Simulation summary

formula & symmetry & theory & result \\
\hline
BaPt$_{2}$Ga & Pmmn, No. 59 & DFT (r2SCAN) & electric field gradient V$_{zz}$ at Ba -14.3 ×10²¹ V/m²; quadrupole asymmetry parameter for barium 0.42; absolute value of eQV_zz/h at the barium nucleus 81.5 MHz; maximum barium nuclear quadrupole resonance (NQR) frequency 41.9 MHz; electric field gradient V$_{zz}$ at Ga 7.89 ×10²¹ V/m²; quadrupole asymmetry parameter for gallium 0.20 \\
NbVW & Imma, No. 74 & DFT (r2SCAN) & electric field gradient V$_{zz}$ at Nb -0.81 ×10²¹ V/m²; quadrupole asymmetry parameter for niobium 0.88; absolute value of eQV_zz/h at the niobium nucleus 6.28 MHz; maximum niobium nuclear quadrupole resonance (NQR) frequency 0.978 MHz; electric field gradient V$_{zz}$ at V -2.31 ×10²¹ V/m²; quadrupole asymmetry parameter for vanadium 0.32 \\
InTaSe$_{2}$ & P$\bar{6}$m2, No. 187 & DFT (r2SCAN) & electric field gradient V$_{zz}$ at In 12.4 ×10²¹ V/m²; quadrupole asymmetry parameter for indium 0.00; absolute value of eQV_zz/h at the indium nucleus 231 MHz; maximum indium nuclear quadrupole resonance (NQR) frequency 38.5 MHz; electric field gradient V$_{zz}$ at Ta -10.8 ×10²¹ V/m²; quadrupole asymmetry parameter for tantalum 0.00 \\
Cs$_{4}$RbU$_{3}$O$_{12}$ & Im$\bar{3}$m, No. 229 & DFT (r2SCAN) & electric field gradient V$_{zz}$ at Cs 7.22 ×10²¹ V/m²; quadrupole asymmetry parameter for cesium 0.00; absolute value of eQV_zz/h at the cesium nucleus 0.599 MHz; maximum cesium nuclear quadrupole resonance (NQR) frequency 0.128 MHz; electric field gradient V$_{zz}$ at Rb 0.00 ×10²¹ V/m² \\
NiScPa$_{2}$S$_{5}$ & Cmc2$_{1}$, No. 36 & DFT (r2SCAN) & electric field gradient V$_{zz}$ at Ni 3.21 ×10²¹ V/m²; quadrupole asymmetry parameter for nickel 0.51; absolute value of eQV_zz/h at the nickel nucleus 12.6 MHz; maximum nickel nuclear quadrupole resonance (NQR) frequency 6.56 MHz; electric field gradient V$_{zz}$ at Sc 0.83 ×10²¹ V/m²; quadrupole asymmetry parameter for scandium 0.70 \\
La$_{3}$AgZn & Cmcm, No. 63 & DFT (r2SCAN) & electric field gradient V$_{zz}$ at Ag -0.93 ×10²¹ V/m²; quadrupole asymmetry parameter for silver 0.26; electric field gradient V$_{zz}$ at Zn -0.50 ×10²¹ V/m²; quadrupole asymmetry parameter for zinc 0.13; absolute value of eQV_zz/h at the zinc nucleus 1.46 MHz; maximum zinc nuclear quadrupole resonance (NQR) frequency 0.437 MHz \\
W$_{2}$CoIr$_{9}$ & P4/mmm, No. 123 & DFT (r2SCAN) & electric field gradient V$_{zz}$ at W 1.02 ×10²¹ V/m²; quadrupole asymmetry parameter for tungsten 0.23; electric field gradient V$_{zz}$ at Co 5.73 ×10²¹ V/m²; quadrupole asymmetry parameter for cobalt 0.31; absolute value of eQV_zz/h at the cobalt nucleus 58.2 MHz; maximum cobalt nuclear quadrupole resonance (NQR) frequency 12.4 MHz \\
Th$_{2}$O(PO$_{4}$)$_{2}$ & Cmce, No. 64 & DFT (r2SCAN) & electric field gradient V$_{zz}$ at Th -25.0 ×10²¹ V/m²; quadrupole asymmetry parameter for thorium 0.16; absolute value of eQV_zz/h at the thorium nucleus 1879 MHz; maximum thorium nuclear quadrupole resonance (NQR) frequency 561 MHz; electric field gradient V$_{zz}$ at P 2.16 ×10²¹ V/m²; quadrupole asymmetry parameter for phosphorus 0.63 \\
Ta$_{3}$WMn$_{8}$ & P1, No. 1 & DFT (r2SCAN) & electric field gradient V$_{zz}$ at W -5.63 ×10²¹ V/m²; quadrupole asymmetry parameter for tungsten 0.57 \\
NbW2 & P-3m1 & DFT (r2SCAN) & electric field gradient V$_{zz}$ at Nb 2.77 ×10²¹ V/m²; quadrupole asymmetry parameter for niobium 0.00; absolute value of eQV_zz/h at the niobium nucleus 21.5 MHz; maximum niobium nuclear quadrupole resonance (NQR) frequency 3.58 MHz; electric field gradient V$_{zz}$ at W -2.76 ×10²¹ V/m²; quadrupole asymmetry parameter for tungsten 0.00 \\
C7H6ClNO & P21/c & r2SCAN+rVV10 & electric field gradient V$_{zz}$ at O 20.2 ×10²¹ V/m²; quadrupole asymmetry parameter for oxygen 0.66; absolute value of eQV_zz/h at the oxygen nucleus 12.5 MHz; maximum oxygen nuclear quadrupole resonance (NQR) frequency 3.50 MHz; electric field gradient V$_{zz}$ at N -10.7 ×10²¹ V/m²; quadrupole asymmetry parameter for nitrogen 0.65 \\
ScNi4Al8 & I4/mmm & DFT (r2SCAN) & electric field gradient V$_{zz}$ at Sc 0.46 ×10²¹ V/m²; quadrupole asymmetry parameter for scandium 0.00; absolute value of eQV_zz/h at the scandium nucleus 2.42 MHz; maximum scandium nuclear quadrupole resonance (NQR) frequency 0.519 MHz; electric field gradient V$_{zz}$ at Ni -3.34 ×10²¹ V/m²; quadrupole asymmetry parameter for nickel 0.25 \\